DFT results

Formula, Functional, Work of separation [J/m²], Shortest distance across [Å], Interface dipole [eV]
NaMgF3(001)/ZnSnF6(01-12) junction, r2SCAN+rVV10, 0.915, 1.97, -1.38